According to HISS+SOC, Ta2MoGe2Si4 [C2, No. 5] has a density of states within about 0.2 eV of the Fermi energy of 0.197 states/eV per atom. According to BEEF-vdW, the Mn2Ga5(100) surface [P4/mbm, No. 127] (4.3 Å thick layer) has a density of states within about 0.2 eV of the Fermi energy of 0.722 states/eV per atom and a maximum atom-resolved spin moment of 3.149 μB. At the vdW-DF3-opt1 level, Ca2AuGe2 [C2/m] shows a density of states within about 0.2 eV of the Fermi energy of 0.314 states/eV per atom. According to r²SCAN, the Sc3Si(100) surface [Pnma, No. 62] (10.7 Å thick layer) has a density of states within about 0.2 eV of the Fermi energy of 1.200 states/eV per atom. At the HSE level, Ca2MgPt2 [Immm, No. 71] shows a density of states within about 0.2 eV of the Fermi energy of 0.332 states/eV per atom. At the GAM level, the FeCo4Ni3(11-20) surface [R3m, No. 160] (3.7 Å thick layer) (remark: doubtful) shows a density of states within about 0.2 eV of the Fermi energy of 1.441 states/eV per atom and an electron spin polarization in an energy window around EF of -82.97 %. According to GGA-PBEsol, Fe3Al2 [Fdd2] has a density of states within about 0.2 eV of the Fermi energy of 0.776 states/eV per atom, an electron spin polarization in an energy window around EF of -36.72 %, a Hill-averaged shear modulus GH of 35.36 GPa, a VRH Young's modulus of 98.64 GPa, a maximum atom-resolved spin moment of 2.085 μB and a νH of 0.395. At the HSE level, a (010) slab of ScPdAu4 (film thickness ~9 Å, plane indexed on the ordered lattice) shows a density of states within about 0.2 eV of the Fermi energy of 0.408 states/eV per atom. According to GGA-PBEsol, the (10-11) surface of Ca4Pt3 [R-3m] (8.3 Å film) has a density of states within about 0.2 eV of the Fermi energy of 0.548 states/eV per atom. According to v2-sregTM, the Hf3C2O(100) surface [C2/m, No. 12] (4.9 Å thick layer) has a density of states within about 0.2 eV of the Fermi energy of 0.542 states/eV per atom. According to GGA-PBEsol, NbGeAs [P4/nmm, No. 129] has a density of states within about 0.2 eV of the Fermi energy of 0.298 states/eV per atom. At the WC level, Ta2WB2 [P4/mbm, No. 127] shows a density of states within about 0.2 eV of the Fermi energy of 0.229 states/eV per atom. According to HSE, V8Sn [I4/mmm, No. 139] has a density of states within about 0.2 eV of the Fermi energy of 0.739 states/eV per atom. At the r2SCAN+rVV10 level, the Sr3Al2Ge2(010) surface [Immm, No. 71] (12.0 Å thick layer) shows a density of states within about 0.2 eV of the Fermi energy of 0.387 states/eV per atom. According to vdW-DF3-opt1, the (010) surface of Zr2Ta2MoC5 [Imm2] (6.8 Å film) has a density of states within about 0.2 eV of the Fermi energy of 0.353 states/eV per atom. At the OFR2 level, Sc5Al3 [I4/mmm, No. 139] shows a density of states within about 0.2 eV of the Fermi energy of 0.947 states/eV per atom. According to HSE, SrMgAuAg [R3m, No. 160] has a density of states within about 0.2 eV of the Fermi energy of 0.389 states/eV per atom and a mean Fermi speed of 8.832 10⁵ m/s. According to r2SCAN+rVV10, ZrNiBi [Cmcm, No. 63] has a density of states within about 0.2 eV of the Fermi energy of 0.550 states/eV per atom. At the SG4 level, a two-dimensional crystal of CoPtSe4 [C2/m, No. 12] (1 monolayer) shows a density of states within about 0.2 eV of the Fermi energy of 0.774 states/eV per atom. According to r²SCAN, La3Rh2In3 [P-62m, No. 189] has a density of states within about 0.2 eV of the Fermi energy of 0.681 states/eV per atom. According to GGA-PBEsol, Ti3AgTe6 [R-3, No. 148] has a density of states within about 0.2 eV of the Fermi energy of 0.620 states/eV per atom, a Hill-averaged shear modulus GH of 24.06 GPa, a VRH Young's modulus of 60.87 GPa, an elastic tensor component C11 of 90.28 GPa, an elastic tensor component C12 of 33.12 GPa and an elastic tensor component C13 of 27.93 GPa. At the GGA-PBEsol level, the YbCr2Si2(100) surface [I4/mmm, No. 139] (7.4 Å thick layer) (remark: doubtful) shows a density of states within about 0.2 eV of the Fermi energy of 1.598 states/eV per atom, an electron spin polarization in an energy window around EF of -16.06 % and a maximum atom-resolved spin moment of 1.853 μB. According to HSEsol, LaGa3 [C2/m, No. 12] has a density of states within about 0.2 eV of the Fermi energy of 0.166 states/eV per atom. According to r²SCAN, the (10-10) surface of Mn2ZnC [P63/mmc] (7.3 Å film) has a density of states within about 0.2 eV of the Fermi energy of 0.370 states/eV per atom and a maximum atom-resolved spin moment of 3.433 μB. According to GGA-PBEsol, the (110) surface of Ta2NbAsP2 [Amm2] (9.5 Å film) has a density of states within about 0.2 eV of the Fermi energy of 0.492 states/eV per atom. At the BEEF-vdW level, a two-dimensional crystal of HfV2SnS8 [Pm, No. 6] (1 monolayer) shows a density of states within about 0.2 eV of the Fermi energy of 0.385 states/eV per atom, an electron spin polarization in an energy window around EF of 92.89 % and a maximum atom-resolved spin moment of 1.111 μB. At the DFT-LDA level, the Ni3Ge2(0001) surface [R-3m, No. 166] (12.2 Å thick layer) shows a density of states within about 0.2 eV of the Fermi energy of 0.617 states/eV per atom. According to GGA-PBEsol, the CoPt4(110) surface [I4/m, No. 87] (12.9 Å thick layer) has a density of states within about 0.2 eV of the Fermi energy of 1.513 states/eV per atom, an electron spin polarization in an energy window around EF of -21.71 % and a maximum atom-resolved spin moment of 2.012 μB. At the DFT-LDA level, the (10-10) surface of NbPdSi [P-62m] (14.8 Å film) shows a density of states within about 0.2 eV of the Fermi energy of 0.710 states/eV per atom. At the GGA-PBEsol level, a (100) slab of TiMn2Ga3 (approximately 8 Å in thickness, {110}-oriented in the parent tetragonal frame, tin in place of the outermost gallium) shows a density of states within about 0.2 eV of the Fermi energy of 0.573 states/eV per atom, an electron spin polarization in an energy window around EF of 4.54 % and a maximum atom-resolved spin moment of 2.820 μB. At the r²SCAN level, MgRh5Zn4 [P4/mmm] shows a density of states within about 0.2 eV of the Fermi energy of 0.588 states/eV per atom. At the GGA-PBEsol level, the (010) surface of Mn5FeCo6 [Cmmm] (11.9 Å film) shows a density of states within about 0.2 eV of the Fermi energy of 1.023 states/eV per atom, an electron spin polarization in an energy window around EF of 43.18 % and a maximum atom-resolved spin moment of 3.226 μB.